Computed values

| Compound | Space group | Case | Theory | Remark | Result |
|---|---|---|---|---|---|
| gaseous PCl2(OSiMe3) | - | name: dichloro(trimethylsiloxy)phosphine | G0W0@ωB97X-D3(BJ)//ωB97X-D3(BJ) | - | binding energy of occupied level 1 counted down from the HOMO, degenerate levels counted once 10.0 eV; binding energy of occupied level 2 counted down from the HOMO, degenerate levels counted once 11.2 eV; binding energy of occupied level 3 counted down from the HOMO, degenerate levels counted once 11.4 eV; binding energy of occupied level 4 counted down from the HOMO, degenerate levels counted once 11.8 eV; binding energy of occupied level 5 counted down from the HOMO, degenerate levels counted once 12.2 eV; binding energy of occupied level 6 counted down from the HOMO, degenerate levels counted once 12.8 eV |
| tellurium-doped GaAlAs2 (P-4m2) containing 3.4×10²⁰ cm⁻³ of substitutional Te_As (1.56% of that sublattice) | - | ordered-alloy model without spin-orbit coupling, periodic arrangement of neutral dopant atoms, undoped bulk r2SCAN cell dimensions | r2SCAN | not checked against measurements | rms electron–impurity matrix element times supercell volume at momentum transfer 1.11 Å⁻¹, 0.00 eV from the band edge 17 eV Å³ |
| beta-gallium(III) oxide | C2/m | complex of aluminum substituting for gallium and magnesium substituting for gallium, charge 0, spin 1/2, on the Ga site with 6 O at a mean 2.00 Å and the Ga site with 6 O at a mean 2.00 Å, about C1 symmetry, nucleus: Al with 6 O at 1.88 to 2.00 Å, part of the defect, 2.0 Å from the atom with the most spin | r2SCAN on HSE06 geometries | the isotropic part lacks core polarization | ²⁷Al isotropic hyperfine coupling constant -15.3 MHz; ²⁷Al anisotropic hyperfine constant b (A∥ = a + 2b) 0.73 MHz |
| a single Ta adatom on Mo(100) | - | - | transition-state theory on PBEsol | the same calculation in r2SCAN+rVV10 missed its lab check on barriers; the search for paths was incomplete | hopping rate per path in the easiest direction at 25 °C 2.2e-10 s⁻¹; hopping rate per path in the easiest direction at 100 °C 6.1e-06 s⁻¹; hopping rate per path in the easiest direction at 250 °C 0.70 s⁻¹; hopping rate per path in the easiest direction at 400 °C 450 s⁻¹ |
| the aqueous cleavage of the Si-O bond of Si(CF3)(OH)2-OSiH3 (a cluster model of a low-k film or a silane's monolayer) by OH⁻ | - | 3 further explicit waters, etchant at 1 mol/L, associative path | r2SCAN-D4/SMD//B3LYP-D4 | this method missed its lab check | G(reactant complex) − G(separated reactants) at 25 °C -40.1 kJ mol⁻¹; free energy of activation from the separated reactants to the first transition state at 25 °C (Si–O bond formation with 2 hydrogen transfers) 7.7 kJ mol⁻¹; Gibbs free energy of the intermediate (adduct) relative to the separated reactants at 25 °C -46.5 kJ mol⁻¹; ΔG_TS2 relative to the free reactants (Si-O breaking, T = 25 °C) -5.7 kJ mol⁻¹; ΔG(separated reactants → product complex) at 25 °C -34.8 kJ mol⁻¹ |
| zinc blende GaN with Mg on 12.5% of the cation sites and Mo on 4.17% of the cation sites | - | stress-free, one quasi-random Ga40Mg6Mo2N48 cell | r2SCAN+rVV10 | - | average effective coordination number of Ga 3.9; d_mean(Ga), bond length 1.945 Å; average effective coordination number of Mg 3.9; d_mean(Mg), bond length 2.035 Å; average effective coordination number of Mo 4.0; d_mean(Mo), bond length 1.868 Å |
| Co(PF3)4 adsorbed on Co/Si-terminated CoSi(100) precovered with 5.1 P per nm² | - | 1.56 nm² cell | RPBE//rev-vdW-DF2 | the same calculation in rev-vdW-DF2 missed its lab check on clean surfaces; the surface itself rearranges | formation energy relative to Co(s), HF(g), PH3(g) and H2(g) -4.19 eV |
| H2 adsorbed on CH2CHCH2-precovered Rh(211) with 2.8 CH2CHCH2 per nm² | - | slab cell with a surface area of 1.07 nm² | rev-vdW-DF2 | this method missed its lab check on clean surfaces; an adsorbed state may be short-lived; it may split as it lands | Ead (negative = bound) -0.33 eV; change in adsorbate binding energy from the clean surface (positive = weakened, negative = strengthened) 0.26 eV |
| clean AlN(0001)-(2×2) with Al adatoms | - | neutral Sc atom on Al's site, in-plane supercell area 1.00 nm² | HSE06-D3(BJ)//r2SCAN+rVV10 | r2SCAN+rVV10 missed its lab check | E_seg (atomic layer 5 → adatom-bearing site in layer 1, negative = favorable) -0.35 eV; surface segregation energy from the fifth atomic layer to a threefold site (negative if favourable) -1.67 eV; energy of segregation to atomic layer 3 from atomic layer 5 (negative values favor segregation) 0.01 eV |
| monoclinic HfO2 | P21/c | Mg on Hf's site next to Y on Hf's site, charge 0, spin 1/2, about C1 symmetry, nucleus: O with 1 O at 1.32 Å, 1 Hf at 2.29 Å and 1 Mg at 2.30 Å, with the most spin | DD-PBE0 on HSE06 geometries | the sign means little, as η is near 1 | e²qQ/h for ¹⁷O 15.0 MHz |
| gaseous AsFCl | - | name: chlorofluoroarsenic | binary-encounter-Bethe (BEB) theory on G0W0 levels//ωB97X-D3(BJ) | not checked against measurements | incident electron energy at maximum ionization cross section 75 eV |
| the gas-phase dissociative electron attachment e⁻ + Ni(allyl)2 → Ni(allyl) + allyl⁻ | - | - | CCSD(T)//ωB97X-D3(BJ) | not checked against measurements; some of this molecule's thresholds have a large triples correction | thermodynamic threshold (T = 0 K) 3.40 eV |
| cluster of 2 nickel atoms on the otherwise adsorbate-free (110) face of rutile TiO2 | - | most stable configuration found, no reaction with the surface | r2SCAN+rVV10 | this method missed its lab check; depends on the slab's thickness | per-atom dissociation energy of the supported cluster into isolated adatoms 0.33 eV; energy to remove one atom from the cluster as an isolated adatom 0.67 eV; energy per metal atom referenced to the bulk phase of the metal 1.87 eV; binding energy per atom relative to free atoms (positive = bound) 2.98 eV |
| gas-phase reaction Mo(N(CH3)2)4 + cyclo[OSiH2OSiH2] → Mo(OSiH2OSiH2N(CH3)2)(N(CH3)2)3 | - | second reactant: a molecular model of a siloxane ring of two Si; surface modeled: silica | PBE0-D3(BJ)//ωB97X-D3(BJ) | not checked against measurements | ΔHr(T = 298 K) -130.4 kJ mol⁻¹ |
| a-In–Ga–Zn–O with cation ratio In:Ga:Zn = 2:1:3 | - | O atom (bonded to 1 In, 1 Ga and 2 Zn; 2.52 Å from the defect) at interstitial H (charge -1; as a hydroxyl; nearest metals In at 2.3 Å, In at 2.5 Å, Zn at 2.5 Å, Zn at 2.6 Å and Zn at 2.7 Å) | r2SCAN | not checked against measurements; a learned potential made the glass; metals trap two of the electrons, and in HSE06 such forms are almost never as stable as charge +1; without the cell's charged background, about 0.2 eV higher per unit of positive charge; with the core hole its sign may differ | initial-state oxygen 1s core-electron binding energy minus its mean value in the film without defects 0.04 eV; initial-state ΔBE(O 1s) vs. the same atom without the defect -0.21 eV |
| HfZrO4 (HZO) | Cmmm | cadmium substituting for hafnium, using elemental reference phases for the atomic chemical potentials | HSE06 | a hybrid suits this metal reservoir poorly; not checked against measurements | defect formation energy E^f for a mid-gap Fermi level 7.86 eV; ground-state defect charge for EF − EV = Eg/2 -2 e; formation energy in the +2 charge state with the Fermi level at the valence band maximum 10.40 eV; formation energy in the +1 charge state with the Fermi level at the valence band maximum 10.97 eV; formation energy in the -2 charge state with the Fermi level at the valence band maximum 13.22 eV |